Ir-Co-Cu-Al compound IrCoCuAl3 (space group P4mm), Cd-for-Al substitution (next to 4 Cu and 4 Ir), 1 in 12
functional: DFT (r2SCAN)
unit-cell parameter a: 2.927 Å
lattice parameter c: 9.032 Å
average nearest-neighbor distance at the 8-coordinate dopant site: 2.717 Å
volume change per atom: 2.369 %

potassium scandium niobium oxide KScNb2O6 (space group P4/mmm)
functional: DFT (PBE)
average volume per atom: 12.8 Å³/atom

ilmenite NiO3Ti
functional: DFT (PBEsol)
remark: not the ground state
maximum local spin moment: 1.478 Bohr magnetons
lab value: ordered moment 2.2 μB (trigonal, for Ni, 4.2 K)

As2In4PSb (space group R3m), neutral P vacancy, 32-atom cell
functional: DFT (PBEsol)
average outward relaxation of the first-neighbor shell around the defect: -0.244 Å
largest displacement of a host atom: 0.828 Å